Calculated properties

ωB97X-D3(BJ) gives the gas-phase reaction RhH(CO)₄ + PH₃ → Rh(PH₂)(CO)₄ + H₂ a distance between the newly bonded Rh and P atoms in the first product of 2.42 angstrom, a first-product Mayer bond order for the newly created Rh–P bond of 0.88, a partial atomic charge (Hirshfeld) on Rh in product 1 of 0.17 e, a new H-H bond length (product 2) of 0.76 angstrom and a second-product Mayer bond order for the new H-H bond of 1.00.